Computed values

[r²SCAN] FePd2 (P-3m1): shear modulus = 62 GPa, Young's modulus = 167 GPa
[HSE06] monoclinic WTi2O6 (P2_1/c, no. 14): calculated band gap = 0.37 eV